Calculated properties

the first intermediate species in the splitting of the Si–O linkage of SiF3–OSi(OH)F2 (a molecular cluster model of SiO2) by HF attack in water (3 further explicit waters, etchant at 1 mol/L, associative path; at this point: adduct) was studied in B3LYP-D4/C-PCM, where its Si–O distance to the leaving group equals 1.657 angstrom.

the first transition state in the aqueous cleavage of the Si-O bond of SiF-O at a corner of the cage Si4O6, whose other corners bear H (a cluster model of SiO2) by HF2⁻ (3 further explicit waters, etchant at 1 mol/L, associative path; at this point: Si-F forms) was studied in B3LYP-D4/C-PCM, where its Si–O distance to the leaving group equals 1.639 angstrom, its imag. freq. (abs. value) equals 30 cm-1, its bond-forming Si–F distance equals 2.711 angstrom and its attack angle relative to the bond to the leaving group equals 77 deg.

the fourth transition state in the aqueous cleavage of the Si-O bond of Si(OPO(OH)2)(OSiH3)2-OSiH3 (a cluster model of SiO2) by water (3 further explicit waters, in pure water, associative path; at this point: Si-O breaks) was studied in B3LYP-D4/C-PCM, where its Si–O distance to the leaving group equals 2.268 angstrom and its imag. freq. (abs. value) equals 83 cm-1.

Within ωB97X-D3(BJ), the gas-phase reaction SiCl3(CH2CH2CH3) + Si(OH)(NH2)3 → Si(NH2)3(OSiCl2(CH2CH2CH3)) + HCl (second reactant: a molecular model of a silanol on nitride; surface modeled: silicon nitride) is found to have a distance between the newly bonded Si and O atoms in the first product of 1.61 angstrom, a Si–O Mayer bond order in the first product (new bond) of 1.26, a Hirshfeld charge of the reaction-site Si atom in the first product of 0.43 e, a new H–Cl bond length in the second product of 1.28 angstrom and a H–Cl Mayer bond order in the second product (new bond) of 0.99.

Within B3LYP-D4/C-PCM, the first intermediate in the aqueous cleavage of the Si-O bond of SiF3-OSi(NH2)3 (a cluster model of silicon oxynitride) by water (helped by H3PO4) (3 further explicit waters, etchant at 1 mol/L, associative path; at this point: adduct) is found to have a Si–O distance to the leaving group of 1.634 angstrom.

Within B3LYP-D4/C-PCM, the first transition state of Si-O bond breaking in the wet etching of SiO2 by aqueous HF2⁻ (cluster model SiF3-OSi(OH)F2) (3 further explicit waters, etchant at 1 mol/L, associative path; at this point: Si-F forms and 2 H transfers) is found to have a Si–O distance to the leaving group of 1.592 angstrom, an imag. freq. (abs. value) of 122 cm-1, a bond-forming Si–F distance of 2.506 angstrom and an attack angle relative to the bond to the leaving group of 79 deg.

Within B3LYP-D4/C-PCM, the 2nd intermediate in Si-O cleavage with HF2⁻(aq) as the etching species and the Si(OH)3-OSi(OH)3 cluster standing in for SiO2 (3 further explicit waters, etchant at 1 mol/L, associative path; at this point: adduct) is found to have a Si–O distance to the leaving group of 1.932 angstrom, a silicon–fluorine distance in the new bond of 1.690 angstrom and an angle θ between the newly formed bond and the bond to the leaving group (LG) of 179 deg.

Within B3LYP-D4/C-PCM, the 2nd intermediate in Si-O cleavage with H2F3⁻(aq) as the etching species and the Si(OH)2F-OSi(OH)3 cluster standing in for SiO2 (3 further explicit waters, etchant at 1 mol/L, associative path; at this point: adduct) is found to have a Si–O distance to the leaving group of 1.934 angstrom.

the second intermediate in the aqueous cleavage of the Si-O bond of Si(OH)3-OHf(OH)3 (a cluster model of a silicate of Hf) by HF with H3O⁺ (3 further explicit waters, etchant at 1 mol/L, its parts already together, associative path; at this point: adduct) was studied in B3LYP-D4/C-PCM, where its Si–O distance to the leaving group equals 1.842 angstrom, its silicon–fluorine distance in the new bond equals 1.709 angstrom and its angle θ between the newly formed bond and the bond to the leaving group (LG) equals 180 deg.

Within B3LYP-D4/C-PCM, the second transition state in the aqueous cleavage of the Si-O bond of Si(OH)3-OH by H3PO4 (3 further explicit waters, etchant at 1 mol/L, associative path; at this point: H transfer) is found to have a Si–O distance to the leaving group of 1.812 angstrom and an imag. freq. (abs. value) of 573 cm-1.

Within B3LYP-D4/C-PCM, the fourth intermediate in the aqueous cleavage of the Si-O bond of SiF3-OB(OH)2 (a cluster model of borosilicate glass) by H3PO4 (3 further explicit waters, etchant at 1 mol/L, associative path; at this point: adduct) is found to have a Si–O distance to the leaving group of 2.097 angstrom.

Within B3LYP-D4/C-PCM, the second transition state in the aqueous cleavage of the Si-O bond of SiF3-OPO(OH)2 (a cluster model of phosphosilicate glass) by HF with H3O⁺ (3 further explicit waters, etchant at 1 mol/L, its parts already together, associative path; at this point: Si-O forms) is found to have a Si–O distance to the leaving group of 1.774 angstrom, an imag. freq. (abs. value) of 74 cm-1, a bond-forming Si–O distance of 2.874 angstrom and an attack angle relative to the bond to the leaving group of 79 deg.

the intermediate in the aqueous cleavage of the Si-O bond of SiH-O at a corner of the cage Si4O6, whose other corners bear H (a cluster model of hydrogen silsesquioxane) by H3PO4 (3 further explicit waters, etchant at 1 mol/L, associative path; at this point: adduct) was studied in B3LYP-D4/C-PCM, where its Si–O distance to the leaving group equals 1.715 angstrom.

Within B3LYP-D4/C-PCM, the transition state in the aqueous cleavage of the Si-O bond of Si(CH3)3-OSiH3 (a cluster model of a low-k organosilicate) by water (helped by F⁻) (3 further explicit waters, etchant at 1 mol/L, direct path with no adduct; at this point: Si-O forms, Si-O breaks and H transfer) is found to have a Si–O distance to the leaving group of 2.293 angstrom, an imag. freq. (abs. value) of 122 cm-1, a bond-forming Si–O distance of 1.817 angstrom and an attack angle relative to the bond to the leaving group of 176 deg.

the first transition state in the aqueous cleavage of the Si-O bond of Si(OSiH3)F2-OSiH3 (a cluster model of SiO2) by acid hydrolysis with H3O⁺ (3 further explicit waters, etchant at 1 mol/L, associative path; at this point: Si-O forms) was studied in B3LYP-D4/C-PCM, where its Si–O distance to the leaving group equals 1.610 angstrom, its imag. freq. (abs. value) equals 152 cm-1, its bond-forming Si–O distance equals 2.292 angstrom and its attack angle relative to the bond to the leaving group equals 83 deg.

Within B3LYP-D4/C-PCM, the intermediate in the aqueous cleavage of the Si-O bond of Si(OH)3-OH by HF with H3O⁺ (3 further explicit waters, etchant at 1 mol/L, its parts already together, associative path; at this point: adduct) is found to have a Si–O distance to the leaving group of 1.864 angstrom, a silicon–fluorine distance in the new bond of 1.701 angstrom and an angle θ between the newly formed bond and the bond to the leaving group (LG) of 180 deg.

Within B3LYP-D4/C-PCM, the first transition state in the aqueous cleavage of the Si-O bond of Si(CH3)2(OH)-OSiH3 (a cluster model of a low-k organosilicate) by F⁻ (3 further explicit waters, etchant at 1 mol/L, associative path; at this point: Si-F forms) is found to have a Si–O distance to the leaving group of 1.724 angstrom, an imag. freq. (abs. value) of 140 cm-1, a bond-forming Si–F distance of 2.191 angstrom and an attack angle relative to the bond to the leaving group of 171 deg.

the first transition state in the aqueous cleavage of the Si-O bond of SiF3-OGe(OH)3 (a cluster model of SiGe's oxide) by water (helped by H3PO4) (3 further explicit waters, etchant at 1 mol/L, associative path; at this point: Si-O forms) was studied in B3LYP-D4/C-PCM, where its Si–O distance to the leaving group equals 1.606 angstrom, its imag. freq. (abs. value) equals 122 cm-1, its bond-forming Si–O distance equals 2.286 angstrom and its attack angle relative to the bond to the leaving group equals 85 deg.

Within B3LYP-D4/C-PCM, the second transition state in the aqueous cleavage of the Si-O bond of SiF3-OH by acid hydrolysis with H3O⁺ (3 further explicit waters, etchant at 1 mol/L, associative path; at this point: 2 H transfers) is found to have a Si–O distance to the leaving group of 1.720 angstrom and an imag. freq. (abs. value) of 82 cm-1.

the third transition state in the aqueous cleavage of the Si-O bond of SiF3-OSi(OH)3 (a cluster model of SiO2) by OH⁻ with N(CH3)4⁺ (3 further explicit waters, etchant at 1 mol/L, its parts already together, associative path; at this point: 3 H transfers) was studied in B3LYP-D4/C-PCM, where its Si–O distance to the leaving group equals 1.829 angstrom and its imag. freq. (abs. value) equals 456 cm-1.

Within B3LYP-D4/C-PCM, the second transition state in the aqueous cleavage of the Si-O bond of Si(OSiH3)F2-OSiH3 (a cluster model of SiO2) by water (helped by ethylenediamine) (3 further explicit waters, etchant at 1 mol/L, associative path; at this point: 2 H transfers) is found to have a Si–O distance to the leaving group of 1.657 angstrom and an imag. freq. (abs. value) of 975 cm-1.

Within B3LYP-D4/C-PCM, the third intermediate in the aqueous cleavage of the Si-O bond of SiF3-OSiH3 (a cluster model of SiO2) by H3PO4 (3 further explicit waters, etchant at 1 mol/L, associative path; at this point: adduct) is found to have a Si–O distance to the leaving group of 1.867 angstrom.

Within B3LYP-D4/C-PCM, the first intermediate in the aqueous cleavage of the Si-O bond of Si(OSi(OH)3)(OH)2-OSi(OH)3 (a cluster model of SiO2) by HF (3 further explicit waters, etchant at 1 mol/L, associative path; at this point: adduct) is found to have a Si–O distance to the leaving group of 1.735 angstrom, a silicon–fluorine distance in the new bond of 1.730 angstrom and an angle θ between the newly formed bond and the bond to the leaving group (LG) of 174 deg.

the first transition state of Si-O bond breaking in the wet etching of SiO2 by aqueous OH⁻ (cluster model Si(OH)2F-OSiH3) (2 further explicit waters, etchant at 1 mol/L, associative path; at this point: Si-O forms) was studied in B3LYP-D4/C-PCM, where its Si–O distance to the leaving group equals 1.635 angstrom, its imag. freq. (abs. value) equals 132 cm-1, its bond-forming Si–O distance equals 2.475 angstrom and its attack angle relative to the bond to the leaving group equals 83 deg.